Computed values

Crystal & Symmetry & Functional & Permittivity at 633 nm (ε1) & Permittivity at 633 nm (ε2) \\
\hline
intermetallic TaV₅Pt₂ & P4̄m2 & r2SCAN & -7.1 & 39 \\